{"compound": "Sc2Zn16Si", "space_group": "R3m", "method": "r2SCAN meta-GGA", "average Bader volume of Sc [Å^3]": 12.7, "average Bader volume of Zn [Å^3]": 15.0, "average Bader volume of Si [Å^3]": 19.3}
{"compound": "Ba3Pd2Ag7", "space_group": "R-3m", "method": "r2SCAN meta-GGA", "average Bader volume of Ba [Å^3]": 26.5, "average Bader volume of Pd [Å^3]": 20.9, "average Bader volume of Ag [Å^3]": 22.7}
{"compound": "Rh3Pt", "space_group": "C2/m", "method": "r2SCAN meta-GGA", "average Bader volume of Rh [Å^3]": 13.6, "average Bader volume of Pt [Å^3]": 15.5}
{"compound": "Mn5C2", "space_group": "C2/c", "method": "r2SCAN meta-GGA", "average Bader volume of Mn [Å^3]": 10.5, "average Bader volume of C [Å^3]": 10.0}
{"compound": "thallium fluoride", "space_group": "P4/nmm", "method": "r2SCAN+rVV10", "average Bader volume of Tl [Å^3]": 26.9, "average Bader volume of F [Å^3]": 13.8}
{"compound": "YPd4P2", "space_group": "Pnma", "method": "r2SCAN meta-GGA", "average Bader volume of Y [Å^3]": 14.8, "average Bader volume of Pd [Å^3]": 17.2, "average Bader volume of P [Å^3]": 15.5}
{"compound": "Sr4RhGa3", "space_group": "Pmm2", "method": "r2SCAN meta-GGA", "average Bader volume of Sr [Å^3]": 23.2, "average Bader volume of Rh [Å^3]": 37.8, "average Bader volume of Ga [Å^3]": 36.1}
{"compound": "AgZn2Ga4", "space_group": "P1", "method": "r2SCAN meta-GGA", "average Bader volume of Ag [Å^3]": 19.6, "average Bader volume of Zn [Å^3]": 15.5, "average Bader volume of Ga [Å^3]": 18.0}
{"compound": "Ba3ScSb3", "space_group": "P21/c", "method": "r2SCAN+rVV10", "average Bader volume of Ba [Å^3]": 31.9, "average Bader volume of Sc [Å^3]": 13.6, "average Bader volume of Sb [Å^3]": 58.4}
{"compound": "RbIF4", "space_group": "C2/c", "method": "r2SCAN meta-GGA", "average Bader volume of Rb [Å^3]": 26.4, "average Bader volume of I [Å^3]": 24.6, "average Bader volume of F [Å^3]": 17.0}
{"compound": "Ca2Ni3Sn5", "space_group": "Cmc21", "method": "r2SCAN meta-GGA", "average Bader volume of Ca [Å^3]": 13.4, "average Bader volume of Ni [Å^3]": 17.3, "average Bader volume of Sn [Å^3]": 24.8}
{"compound": "LaIrZn11", "space_group": "C2/m", "method": "r2SCAN meta-GGA", "average Bader volume of La [Å^3]": 21.6, "average Bader volume of Ir [Å^3]": 20.9, "average Bader volume of Zn [Å^3]": 14.8}
{"compound": "CsK2Pb2Br7", "space_group": "Imm2", "method": "r2SCAN+rVV10", "average Bader volume of Cs [Å^3]": 45.7, "average Bader volume of K [Å^3]": 20.3, "average Bader volume of Pb [Å^3]": 25.9, "average Bader volume of Br [Å^3]": 44.3}
{"compound": "ErAu", "space_group": "Pm-3m", "method": "r2SCAN meta-GGA", "average Bader volume of Er [Å^3]": 15.8, "average Bader volume of Au [Å^3]": 28.4}
{"compound": "RhPt12In3", "space_group": "P4/mmm", "method": "r2SCAN meta-GGA", "average Bader volume of Rh [Å^3]": 13.5, "average Bader volume of Pt [Å^3]": 16.9, "average Bader volume of In [Å^3]": 12.7}
{"compound": "TcCl2F5", "space_group": "P-1", "method": "r2SCAN+rVV10", "average Bader volume of Tc [Å^3]": 9.5, "average Bader volume of Cl [Å^3]": 27.7, "average Bader volume of F [Å^3]": 15.4}
{"compound": "RbNaPaBr6", "space_group": "P-31c", "method": "r2SCAN+rVV10", "average Bader volume of Rb [Å^3]": 29.5, "average Bader volume of Na [Å^3]": 9.5, "average Bader volume of Pa [Å^3]": 20.8, "average Bader volume of Br [Å^3]": 44.7}
{"compound": "Li6BeO4", "space_group": "P63mc", "method": "r2SCAN meta-GGA", "average Bader volume of Li [Å^3]": 2.9, "average Bader volume of Be [Å^3]": 1.3, "average Bader volume of O [Å^3]": 16.2}
{"compound": "Y2MgRhO6", "space_group": "R3", "method": "r2SCAN meta-GGA", "average Bader volume of Y [Å^3]": 12.7, "average Bader volume of Mg [Å^3]": 4.4, "average Bader volume of Rh [Å^3]": 10.8, "average Bader volume of O [Å^3]": 12.8}
{"compound": "K2Sc2HfTe6", "space_group": "C2/m", "method": "r2SCAN+rVV10", "average Bader volume of K [Å^3]": 22.8, "average Bader volume of Sc [Å^3]": 11.8, "average Bader volume of Hf [Å^3]": 15.0, "average Bader volume of Te [Å^3]": 46.9}
{"compound": "C6H8F5NS", "space_group": "P-1", "method": "r2SCAN+rVV10", "average Bader volume of C [Å^3]": 10.2, "average Bader volume of H [Å^3]": 5.5, "average Bader volume of N [Å^3]": 14.2, "average Bader volume of S [Å^3]": 8.9, "average Bader volume of F [Å^3]": 15.1}
{"compound": "SnGeSe3", "space_group": "P-31m", "method": "r2SCAN+rVV10", "average Bader volume of Sn [Å^3]": 20.9, "average Bader volume of Ge [Å^3]": 16.4, "average Bader volume of Se [Å^3]": 30.9}
{"compound": "Ti3Mn2Pd", "space_group": "P4/mmm", "method": "r2SCAN meta-GGA", "average Bader volume of Ti [Å^3]": 10.0, "average Bader volume of Mn [Å^3]": 16.4, "average Bader volume of Pd [Å^3]": 20.1}
{"compound": "Zr6Co2Rh", "space_group": "Immm", "method": "r2SCAN meta-GGA", "average Bader volume of Zr [Å^3]": 17.4, "average Bader volume of Co [Å^3]": 19.3, "average Bader volume of Rh [Å^3]": 28.5}